DFT results

[r²SCAN] CaZr2N3 (P-3m1): theoretical energy band gap = 0.0 eV
[phonons alone in r²SCAN, at 300 K] MgBeSi (P-6m2): r2SCAN electron mean free path at 300 K = 10.3 nm
[r²SCAN] La3Ni4As4O2 (I4/mmm): magnetization M = 0.0 μB per atom
[r²SCAN] Rb3TlF4 (Pm-3m): effective hole mass mh* along the direction of largest mass = 0.71 mₑ, splitting between the top two valence bands at the VBM = 2.18 eV, minimum CB to CB+1 separation ΔE_min around the CBM = 0.89 eV, minimum VB1–VB2 splitting over states near the VBM = 2.03 eV, average effective mass of the heavier carrier = 0.74 mₑ, ratio of the larger to the smaller of the average electron and hole effective masses = 1.03